- gas-phase reaction ScCl2(NEt2) → ScCl2 + NEt2: a collision-limit estimate on PBE0-D3(BJ) (remark: not checked against measurements) maximum possible log10 k∞ at 200 °C, k∞ in s⁻¹ -20.6, maximum possible log10 k∞ at 300 °C, k∞ in s⁻¹ -13.6, maximum possible log10 k∞ at 400 °C, k∞ in s⁻¹ -8.7
- low-density amorphous InGaZnO<sub>4</sub> (5.24 g/cm³), In atom (bonded to 5 O; 2.63 Å from the defect) at an O vacancy (charge +2; the missing O was bonded to 1 In and 2 Ga; nearest metals Ga at 1.9 Å, Ga at 2.0 Å, In at 2.6 Å, In at 3.0 Å and Zn at 3.5 Å): r²SCAN (remark: not checked against measurements; a learned potential made the glass; without the cell's charged background, about 0.2 eV higher per unit of positive charge; with the core hole its sign may differ) initial-state contribution to the In 1s binding energy shift from the average over In atoms in the defect-free film 0.38 eV, initial-state contribution to the In 1s binding energy shift, referenced to the same atom with no defect present 0.31 eV
- tetragonal WSi<sub>2</sub> (space group I4/mmm), mode I cleavage on (100), C11b structure, stepped cleavage, 3.21 × 15.60 Å cell: r2SCAN+rVV10 on r2SCAN geometries (remark: not checked against measurements) relaxed cleavage energy (sum over both faces, most stable structure found in r2SCAN) 5.94 J/m^2
- MoCl<sub>4</sub> (g) + 2 CH<sub>3</sub>OH (g) = Mo (s) + 2 HCHO (g) + 4 HCl (g): r2SCAN+rVV10//rev-vdW-DF2 (remark: this method missed its lab check, putting depositions too far uphill) ZPE-uncorrected reaction energy (electronic energies only) 3.49 eV, reaction free energy ΔG(T = 200 °C, p<sub>i</sub> = 1 bar for each gas) 1.21 eV, reaction free energy ΔG(T = 300 °C, p<sub>i</sub> = 1 bar for each gas) 0.84 eV, reaction free energy ΔG(T = 400 °C, p<sub>i</sub> = 1 bar for each gas) 0.47 eV
- CoSi2 (space group Fm-3m), free-standing 0.75 nm thick (110) film, 4 atomic layers, with 5 N atoms/nm² adsorbed in an ordered layer on the top face: RPBE on rescaled r2SCAN geometries (remark: this method missed its lab check on elements' work functions) mean work function φ (upper and lower surfaces) 5.05 eV
- aqueous binding of C<sub>4</sub>H<sub>5</sub>NO<sub>4</sub>²⁻ to [Co(H<sub>2</sub>O)<sub>6</sub>]²⁺ yielding [Co(C<sub>4</sub>H<sub>5</sub>NO<sub>4</sub>)(H<sub>2</sub>O)<sub>3</sub>] + 3 H<sub>2</sub>O, ligand, in any protonation state: iminodiacetate: ωB97M-V/C-PCM//B3LYP-D4 with no outer waters (remark: the same calculation in ωB97M-V/SMD missed its lab check) binding constant expressed as log10 K at 25 °C 28.4
- the reaction CH3NC(CH2)N* → CH2CN* + CH3N* on Al-terminated RuAl(100): harmonic transition-state theory on r2SCAN+rVV10//rev-vdW-DF2 (remark: the same calculation in rev-vdW-DF2 missed its lab check on barriers) log10 of the forward rate constant in s⁻¹ at 200 °C -2.1, log10 of the forward rate constant in s⁻¹ at 300 °C 0.7, log10 of the forward rate constant in s⁻¹ at 400 °C 2.6, log10 k<sub>b</sub> (s⁻¹ per site, unit coverages) at 300 °C 8.2
- Ti(NMe2)4 adsorbed on Si0.5Ge0.5(100)-(2×1), with one H on each dimer atom, undissociated, 0.82 molecules/nm²: r2SCAN+rVV10 (remark: one random arrangement of the alloy) shortest nonbonded Ti···H distance between adsorbate Ti and surface H 3.17 angstrom, largest adsorption-induced change in Ti-N bond length 0.017 angstrom
- a free-standing (001) film of 6 cation layers cut from polar orthorhombic (Pca21) ZrO2, polar axis c, 1×2 cell, with 2 × (OH⁻ added on the positive face and H⁺ added on the negative face), doped with 1 Al for Zr and 1 interstitial H per 53 Å² cell, dopants in the outermost cation layer at the polarization's positive face: r2SCAN+rVV10 (remark: not checked against measurements) Al doping energy ΔE with uptake of corundum Al2O3 and H<sub>2</sub>O and release of m-ZrO<sub>2</sub> -0.875 eV per Al
- orthorhombic HfO<sub>2</sub> (space group Pca2<sub>1</sub>), O-site F, O site in a shell of 3 Hf, mean radius 2.10 Å, charge states +1 and 0 with net moments of 0 μB and 1 μB respectively: DD-r2SCAN (remark: one charge is never the lowest (negative U); the host itself traps this carrier about as well) (+/0) donor level above the valence band 6.10 eV, donor ionization energy (+/0) 0.77 eV
- rutile-phase TiO<sub>2</sub> with 1 substitutional Si on the Ti sublattice per 8-formula-unit supercell, (001) epilayer, in-plane strain ε<sub>∥</sub> = +2%, space group C2, rutile prototype axes a ≤ b: LDA (remark: not checked against measurements) length of lattice vector a 4.596 angstrom, b lattice parameter 4.596 angstrom, unit cell parameter c 2.862 angstrom, cell volume divided by the number of formula units 30.23 Å3, maximum deviation from 90° of the angles between lattice vectors 0.1 °
- Pca2_1 ZrO<sub>2</sub>(111) ferroelectric capacitor with Si-terminated NiSi<sub>2</sub>(111) electrodes under short-circuit boundary conditions, 6 cation layers thick, fluorite-type NiSi<sub>2</sub> strained to match the film, abrupt interfaces, single domain, polarization relative to cubic fluorite: RPBE on r2SCAN+rVV10 geometries (remark: not checked against measurements; the electrode is strained by up to 5.6%) electric field in the film perpendicular to the interfaces (positive in the polarisation direction) 2.5 MV/cm
- W-substituted hexagonal MoSi<sub>2</sub>(10-11) (one Mo site, 1.7 Å below the Si-terminated surface): rev-vdW-DF2 (remark: this method missed its lab check on pure metals) substitutional energy of W at the Mo site (μ_W and μ_Mo from the pure solids) 0.49 eV, segregation energy E<sub>seg</sub> with respect to the same type of site at a depth of 4.6 Å (negative if this site is favoured) -0.01 eV
- hydroxylated hexagonal La2O3(0001), with 10.0 OH per nm², reaction OH* + MeSO3H → O3SMe* + H2O (surface group's replacement), 1.20 nm² cell: RPBE//r2SCAN+rVV10 (remark: not checked against measurements; the product isn't quite the equation's) energy of reaction between isolated reactants and isolated products -0.95 eV, reaction energy ΔE, separated reactants → adsorbed products (before desorption) -1.05 eV, desorption energy of the gas-phase product 0.10 eV
- hexagonal ZnO (P63mc) with Nb substituting for 6.25% of the Zn atoms (2.6×10²¹ cm⁻³), periodic charge-neutral doping, pristine r2SCAN lattice constants, SOC not included: r²SCAN (remark: the same calculation in HSE06 missed its lab check) computed E<sub>g</sub>(doped) − E<sub>g</sub>(undoped), taken between host-like band edges -0.017 eV
- a (110) superlattice of rock-salt MgO and BeO, 1 and 1 cation planes in turn, stress-free, space group P21, pseudocubic axes a ≤ b: r2SCAN+rVV10 (remark: not checked against measurements; the rock-salt cell is probably only metastable) length of lattice vector a 4.211 angstrom, b lattice parameter 4.217 angstrom, unit cell parameter c 4.076 angstrom, cell volume divided by the number of formula units 18.08 Å3, maximum deviation from 90° of the angles between lattice vectors 2.4 °